Simulation summary

Calculations on trigonal RuAgF6 (P-31c) with SevenNet-0 (machine-learned potential) (remark: without LO-TO splitting) yield a highest phonon wavenumber at q = 0 (without LO–TO splitting) of 569 cm^-1.

With DFT-r2SCAN, we obtain for cubic UNi5 (F-43m) ((001) biaxial strain, ε = +1%) (remark: without LO-TO splitting) a highest phonon wavenumber at q = 0 (without LO–TO splitting) of 400 cm^-1.

Calculations on rhombohedral ordered Mg0.75Zn0.25Se0.5Te0.5 (R3m) with DFT-PBEsol (remark: without LO-TO splitting) yield a highest phonon wavenumber at q = 0 (without LO–TO splitting) of 314 cm^-1.

With MACE-MPA-0 (machine-learned potential), we obtain for tetragonal Ir5Ni3 (I-4m2) (remark: without LO-TO splitting) a highest phonon wavenumber at q = 0 (without LO–TO splitting) of 199 cm^-1.

With DFT-PBEsol, we obtain for tetragonal Sc5SiS4 (I4/m) (remark: without LO-TO splitting) a highest phonon wavenumber at q = 0 (without LO–TO splitting) of 397 cm^-1.

Calculations on LiF2H (R-3m) (+1.5% biaxial strain in the (11-20) plane) with DFT-PBEsol (remark: without LO-TO splitting) yield a highest phonon wavenumber at q = 0 (without LO–TO splitting) of 1841 cm^-1.

Calculations on Lu3NbO7 (Cmcm) with DFT-r2SCAN (remark: without LO-TO splitting) yield a highest phonon wavenumber at q = 0 (without LO–TO splitting) of 926 cm^-1.

With DFT-PBEsol, we obtain for tetragonal BaCuPO4 (I-4) (remark: without LO-TO splitting) a highest phonon wavenumber at q = 0 (without LO–TO splitting) of 996 cm^-1.

With DFT-PBEsol, we obtain for CdSnBe2Te4 (C2) (remark: without LO-TO splitting) a highest phonon wavenumber at q = 0 (without LO–TO splitting) of 480 cm^-1.

Calculations on tetragonal Au2CdSnS4 (I-42m) with PBEsol+D3(BJ) (remark: without LO-TO splitting) yield a highest phonon wavenumber at q = 0 (without LO–TO splitting) of 328 cm^-1.

Calculations on monoclinic RbIn2GaI4 (P2/m) with PET-OMat-S (machine-learned potential) (remark: without LO-TO splitting) yield a highest phonon wavenumber at q = 0 (without LO–TO splitting) of 86 cm^-1.

With SevenNet-0 (machine-learned potential), we obtain for tetragonal Fe6Pt3PdNi2 (P4/mmm) (remark: without LO-TO splitting) a highest phonon wavenumber at q = 0 (without LO–TO splitting) of 281 cm^-1.

With SevenNet-0 (machine-learned potential), we obtain for trigonal TiWMn4 (P-3m1) (remark: without LO-TO splitting) a highest phonon wavenumber at q = 0 (without LO–TO splitting) of 314 cm^-1.

Calculations on tetragonal K2CaTa2O7 (I4/mmm) with DFT (LDA) (remark: without LO-TO splitting) yield a highest phonon wavenumber at q = 0 (without LO–TO splitting) of 823 cm^-1.

Calculations on tetragonal Hg2MgTe3 (I4/mmm) with DFT-PBEsol (remark: without LO-TO splitting) yield a highest phonon wavenumber at q = 0 (without LO–TO splitting) of 172 cm^-1.

Calculations on tetragonal WRh2Al3 (P4/mmm) with PET-OMat-S (machine-learned potential) (remark: without LO-TO splitting) yield a highest phonon wavenumber at q = 0 (without LO–TO splitting) of 381 cm^-1.